Computed values

With DFT-PBEsol, we obtain for LiHgMoO4 in P-1 a cell volume per atom of 15.0 A^3/atom.
With r2SCANh, we obtain for Mg19Al6O28 in R-3m a theoretical direct gap Eg^dir of 6.62 eV and a crystallographic density Dx of 3.63 g/cm3.